crystal; symmetry; system; functional; remark; result
GdP; -; (001)-oriented film, ~8 Å thick, outermost Gd replaced by Y; WC; -; "D(E) averaged from about 0.2 eV below to about 0.2 eV above E_F 0.086 states/eV per atom; DOS spin polarization near E_F 25.29 %; largest local spin magnetic moment μ_spin 6.951 μB"
Zr2TiRuN4; P21/m; (100) surface, 10.2 Å film; DFT-PBEsol; -; D(E) averaged from about 0.2 eV below to about 0.2 eV above E_F 0.353 states/eV per atom
ZnRhSr2; R3m; (11-20) slab, 4.3 Å thick; DFT-HSE06; doubtful; D(E) averaged from about 0.2 eV below to about 0.2 eV above E_F 0.619 states/eV per atom
Al5Ni4Co; C2/m; (110) slab, 7.6 Å thick; DFT-HSE06; -; D(E) averaged from about 0.2 eV below to about 0.2 eV above E_F 0.288 states/eV per atom
Mo4C3; R3m; (11-20) slab, 4.5 Å thick; DFT-HSE06; -; D(E) averaged from about 0.2 eV below to about 0.2 eV above E_F 0.286 states/eV per atom
AgBa2; I4/mmm; (100) slab, 12.2 Å thick; HSEsol+SOC; -; D(E) averaged from about 0.2 eV below to about 0.2 eV above E_F 0.798 states/eV per atom
GaPd2Sr2; Immm; (100) slab, 6.5 Å thick; rMGGAC; -; D(E) averaged from about 0.2 eV below to about 0.2 eV above E_F 0.618 states/eV per atom
LaPdAuGe2; P4/nmm; (100) surface, 8.8 Å film; DFT-r2SCAN; -; D(E) averaged from about 0.2 eV below to about 0.2 eV above E_F 0.617 states/eV per atom
Zr3Co2PdAl3; P-62m; (10-10) surface, 12.0 Å film; r2SCAN+rVV10; -; D(E) averaged from about 0.2 eV below to about 0.2 eV above E_F 0.749 states/eV per atom
PdCo3; I4/mmm; -; HISS; -; "D(E) averaged from about 0.2 eV below to about 0.2 eV above E_F 0.457 states/eV per atom; DOS spin polarization near E_F -56.97 %; largest local spin magnetic moment μ_spin 2.041 μB"
NbTi4N4; I4/m; (100) slab, 6.7 Å thick; DFT-PBEsol; -; D(E) averaged from about 0.2 eV below to about 0.2 eV above E_F 0.684 states/eV per atom
Mo2Zr2C3; R3m; -; DFT-HSE06; -; D(E) averaged from about 0.2 eV below to about 0.2 eV above E_F 0.510 states/eV per atom